compound	system	method	remark	result
dissociation of adsorbed Cp into adsorbed cyclo[CCHCHCHCH] and an adsorbed H atom on Ru(10-11)	-	RPBE//rev-vdW-DF2	not checked against measurements	reaction energy (each species adsorbed separately) 0.04 eV
PH3 adsorbed on hydroxylated monoclinic HfO2(-111), with 2.3 terminal OH and 2.3 bridging OH per nm²	coverage 0.76 per nm², intact	HSE06-D3//r2SCAN+rVV10	not checked against measurements	adsorption energy (negative if bound) -0.87 eV
F on O's site in amorphous InGaZnO4	-	HSE06 (relaxed in HSE06)	a learned potential made the glass; not checked against measurements	standard deviation over sites of the reaction energy of filling the O vacancy (from ½F2, charge 0 when empty and +1 when filled, Fermi level at the conduction band minimum) 0.41 eV; standard deviation over sites of the reaction energy of filling the O vacancy (from ½F2, charge +2 when empty and +1 when filled, Fermi level at the conduction band minimum) 0.46 eV
wurtzite GaN	boron substitutional on nitrogen, using elemental reference phases for the atomic chemical potentials	r2SCAN with HSE06 band edges	not checked against measurements	formation energy with Fermi level in mid gap 5.16 eV; most stable charge with Fermi level in mid gap 0.00 e
the gas-phase reaction BiH2(tBu) → BiH2 + tBu	-	a collision-limit estimate on ωB97M-V//PBE0-D3(BJ)	not checked against measurements	log10 of an upper bound on the high-pressure rate constant in s⁻¹ (200 °C) 0.3; log10 of an upper bound on the high-pressure rate constant in s⁻¹ (300 °C) 3.5; log10 of an upper bound on the high-pressure rate constant in s⁻¹ (400 °C) 5.8
hydroxylated m-ZrO2(-111) at a bridging OH coverage of 4.5 nm⁻²	Hf atom (in Cl2HHfO; bonded to O and 2 Cl, and to 3 O of the surface) of the adsorbed product of the step O-HfCl3* + H2O → O-HfCl2(OH)* + HCl (earlier: HfCl4 binds at O-H and loses Cl as HCl), 0.75 nm⁻² coverage	r2SCAN+rVV10	the product may have lower forms	bond length Hf-O 2.17 Å; shortest bond length Hf-Cl 2.38 Å; longest bond length Hf-Cl 2.51 Å; shortest bond length Hf-O (to the surface) 1.91 Å; longest bond length Hf-O (to the surface) 2.24 Å; height above the adsorbate-free surface's top heavy atom 0.9 Å
a-InGaZnO (In:Ga:Zn = 4:2:3)	O atom (bonded to 3 In; 3.31 Å from the defect) at interstitial H (charge -1; as H on metal; nearest metals Zn at 1.7 Å, Zn at 1.8 Å, In at 2.4 Å, In at 3.2 Å and Ga at 3.2 Å)	LAK on r2SCAN geometries	such values missed their lab check; a learned potential made the glass; usually not the lowest form at this charge; includes a lasting rearrangement of the glass	quadrupole coupling C_Q of ¹⁷O 5.16 MHz
one W atom on free-standing monolayer h-BN with a single B vacancy whose 3 rim atoms are replaced by O	where it lands, in a periodic sheet of 71 atoms	HSE06+rVV10 on r2SCAN+rVV10 geometries	-	highest filled level relative to the vacuum (on the atom's side) -4.21 eV; lowest empty level relative to the vacuum (on the atom's side) -2.08 eV
amorphous Al2O3 film surface with an areal OH density of 7.2/nm²	reaction C4H12NOSi* + H2O → C4H13NOSi + OH* at a full inhibitor layer of bis(dimethylamino)dimethylsilane (bound by SiMe2(NMe2)2 + H* → SiC4H12N* + C2H7N; 1.8 per nm²), cell footprint 1.11 nm²	r2SCAN+rVV10	one patch of a glass that a learned potential made; the slab has a lower form	Bader charge of the reacting Al atom at the transition state 2.60 e; Bader charge of the reacting H atom at the transition state 0.63 e
clean Ir(111) surface	intact adsorbed aniline, 0.98 nm⁻² coverage	r2SCAN on r2SCAN+rVV10 geometries	-	work function with the adsorbate 3.81 eV
ferroelectric orthorhombic (Pca2_1) HfO2 with 6.25% uncompensated oxygen vacancies (per O site)	stress-free Hf32O60 supercell, uniform ferroelectric switching through the tetragonal phase	HSE06 on r2SCAN+rVV10 geometries	not checked against measurements	switching barrier 67.5 meV per formula unit
P42/nmc-phase Hf0.5Zr0.5O2 with 12.5% La and 6.25% Ge cation substitution, compensated by vacancies on 3.12% of the O sites	unstressed, disorder represented by a single Hf13Zr13La4Ge2O62 quasirandom cell	HSE	the same calculation in r2SCAN+rVV10 missed its lab check; the tetragonal cell is distorted, and is tetragonal only on average; linear only in small fields	mean static permittivity (at fixed strain) 24.9; lowest principal static permittivity (at fixed strain) 21.3; middle principal static permittivity (at fixed strain) 24.7; highest principal static permittivity (at fixed strain) 28.6